Crystal & Space group & Theory & Surface energy per unit area [J m-2] \\
\hline
Li$_{10}$BaLa$_{4}$Al$_{4}$SiO$_{20}$(10-1) surface & Cm & DFT (r2SCAN) & 1.25 \\